Ba2P3 [P21/c] by r2SCAN with spin–orbit coupling => valence spin splitting 0.00 meV, valence spin splitting coefficient α 0.00 eV Å, conduction spin splitting 0.00 meV, conduction spin splitting coefficient α 0.00 eV Å
CsRbPtSe2 [Imm2] by r2SCAN with spin–orbit coupling => valence spin splitting 0.00 meV, valence spin splitting coefficient α 0.08 eV Å, conduction spin splitting 9 meV
Rb4GeBr6 [R-3c] by r2SCAN with spin–orbit coupling => valence spin splitting 0.00 meV, valence spin splitting coefficient α 0.00 eV Å, conduction spin splitting 0.00 meV, conduction spin splitting coefficient α 0.00 eV Å
C10H8HgI2N2S2 [C2/c] by r2SCAN with spin–orbit coupling => valence spin splitting 0.00 meV, valence spin splitting coefficient α 0.00 eV Å, conduction spin splitting 0.00 meV, conduction spin splitting coefficient α 0.00 eV Å
vacancy-ordered double perovskite cesium hexabromopalladate(IV) by r2SCAN with spin–orbit coupling => valence spin splitting 0.00 meV, valence spin splitting coefficient α 0.00 eV Å, conduction spin splitting 0.00 meV, conduction spin splitting coefficient α 0.00 eV Å
Rb2BrClF8 [Immm] by r2SCAN with spin–orbit coupling => valence spin splitting 0.00 meV, valence spin splitting coefficient α 0.00 eV Å, conduction spin splitting 0.00 meV, conduction spin splitting coefficient α 0.00 eV Å
KNaTiS3 [Cmcm] by r2SCAN with spin–orbit coupling => valence spin splitting 0.00 meV, valence spin splitting coefficient α 0.00 eV Å, conduction spin splitting 0.00 meV, conduction spin splitting coefficient α 0.00 eV Å
C3H5N7O2 [Cc] by r2SCAN with spin–orbit coupling => valence spin splitting 0.00 meV, conduction spin splitting 0.00 meV
Ca2O(SO4) [C2/m] by r2SCAN with spin–orbit coupling => valence spin splitting 0.00 meV, valence spin splitting coefficient α 0.00 eV Å, conduction spin splitting 0.00 meV, conduction spin splitting coefficient α 0.00 eV Å
TlScCl4 [P2/c] by r2SCAN with spin–orbit coupling => valence spin splitting 0.00 meV, valence spin splitting coefficient α 0.00 eV Å, conduction spin splitting 0.00 meV, conduction spin splitting coefficient α 0.00 eV Å
WO(Se2O5)(SeO3) [Cc] by r2SCAN with spin–orbit coupling => valence spin splitting 0.00 meV, conduction spin splitting 10 meV, conduction spin splitting coefficient α 0.10 eV Å
C6H7ClO4S [P212121] by r2SCAN with spin–orbit coupling => valence spin splitting 0.00 meV, conduction spin splitting 0.00 meV
Wadsley–Roth Nb9O21(PO4) [I-4] by r2SCAN with spin–orbit coupling => valence spin splitting 3 meV, conduction spin splitting 0.00 meV
C6H6CdN4O4 [P-1] by r2SCAN with spin–orbit coupling => valence spin splitting 0.00 meV, valence spin splitting coefficient α 0.00 eV Å, conduction spin splitting 0.00 meV, conduction spin splitting coefficient α 0.00 eV Å
HgP [R-3m] by r2SCAN with spin–orbit coupling => valence spin splitting 0.00 meV, valence spin splitting coefficient α 0.00 eV Å, conduction spin splitting 0.00 meV, conduction spin splitting coefficient α 0.00 eV Å
Ag3SF [R3] by r2SCAN with spin–orbit coupling => valence spin splitting 120 meV, conduction spin splitting 0.00 meV, conduction spin splitting coefficient α 0.10 eV Å
CsAuI6 [P-1] by r2SCAN with spin–orbit coupling => valence spin splitting 0.00 meV, valence spin splitting coefficient α 0.00 eV Å, conduction spin splitting 0.00 meV, conduction spin splitting coefficient α 0.00 eV Å
Li2TlPSe4 [I-42m] by r2SCAN with spin–orbit coupling => valence spin splitting 36 meV, valence spin splitting coefficient α 0.11 eV Å, conduction spin splitting 2 meV, conduction spin splitting coefficient α 0.10 eV Å
C11H12FIN4O3 [P1] by r2SCAN with spin–orbit coupling => valence spin splitting 0.00 meV, conduction spin splitting 0.00 meV
C14H6S4 [C2/c] by r2SCAN with spin–orbit coupling => valence spin splitting 0.00 meV, valence spin splitting coefficient α 0.00 eV Å, conduction spin splitting 0.00 meV, conduction spin splitting coefficient α 0.00 eV Å
Rb4CdSi2O7 [P-1] by r2SCAN with spin–orbit coupling => valence spin splitting 0.00 meV, valence spin splitting coefficient α 0.00 eV Å, conduction spin splitting 0.00 meV, conduction spin splitting coefficient α 0.00 eV Å
InZrF5 [P21/c] by r2SCAN with spin–orbit coupling => valence spin splitting 0.00 meV, valence spin splitting coefficient α 0.00 eV Å, conduction spin splitting 0.00 meV, conduction spin splitting coefficient α 0.00 eV Å
Na2BiSbO4 [C2] by r2SCAN with spin–orbit coupling => valence spin splitting 65 meV, valence spin splitting coefficient α 0.45 eV Å, conduction spin splitting 140 meV, conduction spin splitting coefficient α 0.96 eV Å
Rb2AgBrF8 [Immm] by r2SCAN with spin–orbit coupling => valence spin splitting 0.00 meV, valence spin splitting coefficient α 0.00 eV Å, conduction spin splitting 0.00 meV, conduction spin splitting coefficient α 0.00 eV Å